Calculations on cobalt vacancy hopping in InCo2Y in Pmma, orthorhombic (path: the easiest) with r²SCAN on a learned potential's paths yield a migration energy barrier of 1.26 eV.